DFT results

formula & symmetry & method & result \\
\hline
CrPbKCl$_6$ & P312, trigonal & r2SCAN+U+rVV10 & per-atom electron population of the occupied K(3p) states 6.0; barycentre of the filled part of the K 3p band referenced to the valence band edge E$_v$ -11.84 eV; per-atom electron population of the occupied Pb(6s) states 2.0; barycentre of the filled part of the Pb 6s band referenced to the valence band edge E$_v$ -5.80 eV; per-atom electron population of the occupied Pb(6p) states 1.2; per-atom electron population of the occupied Cr(3d) states 4.4 \\
C$_{16}$H$_{10}$HgN$_4$O$_2$ & P-1, triclinic & r2SCAN+rVV10 & per-atom electron population of the occupied Hg(5d) states 9.8; barycentre of the filled part of the Hg 5d band referenced to the valence band edge E$_v$ -6.50 eV; per-atom electron population of the occupied C(2p) states 2.6; barycentre of the filled part of the C 2p band referenced to the valence band edge E$_v$ -5.26 eV; per-atom electron population of the occupied O(2p) states 4.7; barycentre of the filled part of the O 2p band referenced to the valence band edge E$_v$ -3.36 eV \\